Crystal	Symmetry	System	Theory	Remark	Result
Rh2O3(II)	-	(100) surface, film thickness 14.5 Å	PBEsol	-	ionization energy 4.67 eV
Pd10Au2In3Bi	Pmmm, #47	-	r²SCAN	-	volume 16.7 Å³/atom
Ag4HgGe2S7	Cc, #9	platinum atom occupying a silver lattice site (site 4 of 4), 1-in-8 replacement	r²SCAN	-	lattice constant a 17.68 Å; lattice constant b 6.738 Å; lattice constant c 10.50 Å; mean distance from the doped site to its 4 nearest neighbours 2.404 Å; change in volume per atom -1.628 %
NbCrGaC(11-20) surface	P6_3mc, #186	film thickness 7.5 Å	r²SCAN	doubtful: the cells may be in different spin or electronic states, so their differences needn't come from the stated change	surface energy 2.10 J/m2
Sr2PdAl	R3m	neutral Al-on-Pd antisite, 28-atom cell, from the pure elements	PET-OMat-S (machine-learned potential)	-	defect formation energy 1.48 eV
Pt3S3TeSe2	Cm	-	BEEF-vdW	-	volume 23.2 Å³/atom
YBiSe	P4/nmm, #129	sulfur atom occupying a selenium lattice site, 25% S doping	r²SCAN	doubtful: the k-mesh, or the interpolation on it, may be too coarse	density of states within about 0.4 eV of the Fermi level 0.194 states/eV per atom
Zr6MoAg(100) surface	C2/m, #12	film thickness 7.0 Å	PBEsol	-	work function 3.92 eV
Cd2Zn3S2Se3	Imm2	(100) surface, 8.0 Å film	r²SCAN	-	surface energy 0.40 J/m2
Hf2NbWC4(010) surface	C2/m, #12	film thickness 6.3 Å	HSE06	-	computed band gap 0.00 eV
rhombohedral LaGaO3	R-3c	Mo substituting for Ga, 1 in 8	PBEsol	-	substitution energy 1.59 eV
Al4NPAs2	I-42m	-	PBEsol	-	mean electron mass 0.19 m_e